Computed values

DFT (r2SCAN) run on TbAl2Ge2 [P-3m1, trigonal] finished: electron-phonon coupling strength = 0.32, proportion of the total e-ph coupling strength λ carried by the three lowest-lying branches = 38 %, superconducting Tc without 4f moments = 0.00 K, superconducting transition temperature from an anisotropic calculation without 4f moments = 0.00 K, electronic heat capacity coefficient renormalised by electron-phonon coupling = 4.4 mJ/(K² mol of formula units), N_↑(EF) + N_↓(EF) = 0.28 per eV per atom
DFT (r2SCAN) run on Ca4HoO(BO3)3 [Cm, monoclinic] finished: high-frequency relative permittivity = 3.03, phonon contribution to the static permittivity = 7.14, index of refraction (n) = 1.74, linear birefringence = 0.038, sub-gap reflectivity R = 0.073, optical polarizability = 21.3 Å³ per formula unit